Computed values

H adatom on Br-terminated Si(100)(2×1), both atoms of each dimer bearing one Br, θ = 0.85 nm⁻²; r2SCAN+rVV10 (remark: a bond of the surface opens); shortest bond length between an H atom of the adsorbate and an Si atom of the surface 1.48 Å
reaction Ir(EtCp)(cod)(g) + 39/2 H2(g) → Ir(s) + 15 CH4(g), cod: 1,5-cyclooctadiene; CCSD(T) with measured sublimation enthalpies; enthalpy change of the reaction at 298 K -13.17 eV
H-covered Si$_{0.5}$Ge$_{0.5}$(100) surface (2×1, 1 H on each dimer atom), etch step (*Ge)2Si(OH)2 + H2O(g) + H2O(g) → (*Ge)Si(OH)3 + *GeH + H2O(g) (H2O breaking the Si-Ge back bond, with a second H2O as the proton's relay; once the site has reacted with 1 H2O), Si site, starting coordination 2 O (1.64, 1.65 Å) + 2 Ge (2.38, 2.39 Å), rupture of the 2.38 Å bond, lateral cell area 1.22 nm²; rev-vdW-DF2//r2SCAN+rVV10 (remark: r2SCAN+rVV10 missed its lab check on barriers; a higher saddle may lie on the way; one random arrangement of the alloy; the saddle covers only part of the step); activation energy E$_a$ with respect to the adsorbed reactant state 1.26 eV; energy of the transition state with respect to the infinitely separated reactants 0.22 eV; reverse activation energy relative to the adsorbed products 1.11 eV
dissociation of adsorbed CO into adsorbed C and O atoms on the Co/Si-terminated CoSi(100) surface; rev-vdW-DF2; C–O distance in the transition state, breaking bond 1.86 Å; absolute value of the transition-state imaginary frequency, frozen slab 394 cm^-1; transition-state net Bader charge of the adsorbate -1.78 e; zero-point energy contribution to the forward activation barrier -0.08 eV
inward diffusion of H at the Si-terminated Mo3Si(110) surface, 1.5 H atoms/nm², from its most stable site on the surface to that up to 2.15 Å deep; RPBE on rescaled rev-vdW-DF2 geometries (remark: not checked against measurements); overall barrier height excluding zero-point energy 0.90 eV
the aqueous equilibrium C4H6O4 ⇌ C4H5O4⁻ + H⁺, ligand, in any protonation state: succinate; PBE0-D3(BJ)/SMD//B3LYP-D4 with no outer waters and a literature proton hydration energy (remark: the same calculation in ωB97M-V/SMD missed its lab check; the method's mean absolute error on like measurements is 3.8 log units); acid ionization constant (pK_a) at 25 °C 8.2
α-quartz SiO$_2$, nearest-neighbor H$_\text{i}$–V$_\text{Si}$ pair, charge -1, C1 symmetry, atom: the defect's H, with 1 O as neighbours; r2SCAN meta-GGA (remark: may depend on the cell's size and k-points); H···O distance to the nearest acceptor that the O–H bond points toward 1.44 Å; R(O···O) to the nearest acceptor faced by the O–H group 2.5 Å; O–H···O bond angle for the closest acceptor that O–H points towards 175 °
amorphous In-Ga-Zn oxide (In:Ga:Zn = 1:1:2), Ga atom (bonded to 4 O; 3.84 Å from the defect) at an O vacancy holding one H (charge -1; as H on metal; the missing O was bonded to 1 Ga and 2 Zn; nearest metals Zn at 1.6 Å, Zn at 1.9 Å, Ga at 2.0 Å, Zn at 2.9 Å and Ga at 3.3 Å); r2SCAN meta-GGA (remark: not checked against measurements; a learned potential made the glass; it may ionize in a larger cell; metals trap two of the electrons, and in HSE06 such forms are almost never as stable as charge +1; without the cell's charged background, about 0.2 eV higher per unit of positive charge; with the core hole its sign may differ); ΔE$_B$(Ga 1s, initial state) with respect to the pristine-film Ga average 0.45 eV; initial-state Ga 1s core-level shift (CLS) from the same atom's binding energy in the pristine structure 0.10 eV